Computed values

| Compound | System | Theory | Remark | Result |
|---|---|---|---|---|
| ring-opening step cyclo[CH(O)CHCHCHCH]* -> CHCHCHCHCHO* on the Ru(0001) surface | - | harmonic transition-state theory on rev-vdW-DF2 | this method missed its lab check on barriers | log10(kf/s⁻¹) at 200 °C 6.8; log10(kf/s⁻¹) at 300 °C 7.9; log10(kf/s⁻¹) at 400 °C 8.7; common logarithm of the rate constant of the back reaction in s⁻¹ at 300 °C 2.2 |
| bare Cu(111) | reaction C2H5* + H2O → C2H6 + OH* at a full inhibitor layer of iodoethane (bound by EtI → C2H5* + I*; 2.7 per nm²), 1.48 nm² cell, gas at 10 Pa | transition-state theory on rev-vdW-DF2//r2SCAN+rVV10 | r2SCAN+rVV10 missed its lab check on layers' densities and losses | log10 of the net rate per site in s⁻¹ at 150 °C, ignoring competing reactions -4.3; log10 of the net rate per site in s⁻¹ at 250 °C, ignoring competing reactions -3.2; log10 of the net rate per site in s⁻¹ at 350 °C, ignoring competing reactions -2.5; log10 of the net rate per site in s⁻¹ at 450 °C, ignoring competing reactions -2.0 |